First-principles data

formula & system & theory & remark & result \\
\hline
pair of neutral Cl atoms in vacuum & lowest electronic state found, unrestricted calculation & scalar-relativistic r2SCAN & - & net number of unpaired electrons at 1 Å 0.00; net number of unpaired electrons at 1.1 Å 0.00; net number of unpaired electrons at 1.2 Å 0.00; net number of unpaired electrons at 1.3 Å 0.00; net number of unpaired electrons at 1.4 Å 0.00; net number of unpaired electrons at 1.5 Å 0.00 \\
isolated neutral Be–La atom pair & lowest electronic state found, unrestricted calculation & scalar-relativistic Hartree-Fock & unlike r2SCAN's & net number of unpaired electrons at 0.5 Å 3; net number of unpaired electrons at 0.6 Å 3; net number of unpaired electrons at 1.8 Å 5; net number of unpaired electrons at 2 Å 5 \\
isolated neutral P–Ru atom pair & lowest electronic state found, unrestricted calculation & scalar-relativistic r2SCAN & - & net number of unpaired electrons at 0.5 Å 3; net number of unpaired electrons at 0.6 Å 3; net number of unpaired electrons at 0.7 Å 3; net number of unpaired electrons at 0.8 Å 3; net number of unpaired electrons at 0.9 Å 3; net number of unpaired electrons at 1 Å 1 \\
isolated neutral As–Xe atom pair & lowest electronic state found, unrestricted calculation & scalar-relativistic ωB97M-V & unlike r2SCAN's & net number of unpaired electrons at 0.5 Å 3; net number of unpaired electrons at 2.6 Å 1 \\
isolated neutral Ar–Ni atom pair & lowest electronic state found, unrestricted calculation & scalar-relativistic r2SCAN & - & net number of unpaired electrons at 1.1 Å 0.00; net number of unpaired electrons at 1.2 Å 0.00; net number of unpaired electrons at 1.3 Å 0.00; net number of unpaired electrons at 1.4 Å 0.00; net number of unpaired electrons at 1.5 Å 0.00; net number of unpaired electrons at 1.6 Å 0.00 \\
an isolated pair of neutral Sr and I atoms & lowest electronic state found, spin-unrestricted & scalar-relativistic PBE0 & unlike r2SCAN's & net number of unpaired electrons at 1.1 Å 1 \\
an isolated pair of neutral B and Os atoms & lowest electronic state found, spin-unrestricted & scalar-relativistic r2SCAN & - & net number of unpaired electrons at 0.2 Å 1; net number of unpaired electrons at 0.25 Å 1; net number of unpaired electrons at 0.3 Å 1; net number of unpaired electrons at 0.35 Å 1; net number of unpaired electrons at 0.4 Å 1; net number of unpaired electrons at 0.45 Å 1 \\
an isolated pair of neutral Co and Zn atoms & lowest electronic state found, spin-unrestricted & scalar-relativistic r2SCAN & - & net number of unpaired electrons at 1.4 Å 3; net number of unpaired electrons at 1.5 Å 3; net number of unpaired electrons at 1.6 Å 3; net number of unpaired electrons at 1.8 Å 3; net number of unpaired electrons at 2 Å 3; net number of unpaired electrons at 2.2 Å 3 \\
isolated neutral As–Ru atom pair & lowest electronic state found, unrestricted calculation & scalar-relativistic r2SCAN & - & net number of unpaired electrons at 0.8 Å 3; net number of unpaired electrons at 0.9 Å 3; net number of unpaired electrons at 1 Å 3; net number of unpaired electrons at 1.1 Å 1; net number of unpaired electrons at 1.2 Å 1; net number of unpaired electrons at 1.3 Å 1 \\
isolated neutral F–Cl atom pair & lowest electronic state found, unrestricted calculation & scalar-relativistic CCSD(T) & unlike r2SCAN's & net number of unpaired electrons at 0.15 Å 0.00; net number of unpaired electrons at 0.2 Å 0.00; net number of unpaired electrons at 0.25 Å 0.00; net number of unpaired electrons at 0.3 Å 0.00; net number of unpaired electrons at 0.35 Å 0.00 \\
pair of neutral Si atoms in vacuum & lowest electronic state found, unrestricted calculation & scalar-relativistic MP2 & unlike r2SCAN's & net number of unpaired electrons at 0.125 Å 2; net number of unpaired electrons at 1.8 Å 0.00 \\
isolated neutral Ni–La atom pair & lowest electronic state found, unrestricted calculation & scalar-relativistic MP2 & unlike r2SCAN's & net number of unpaired electrons at 0.6 Å 1 \\